With MEAM (force field), we obtain for YMg5 [C2/m] (remark: doubtful: it relaxed to a cell whose proportions differ from the given one's by over 8%) a V/N of 23.9 Å3/atom.
With M08-HX, we obtain for C7H8S [P21] (+1.2% (010) biaxial strain) a computed lowest direct bandgap of 6.726 eV.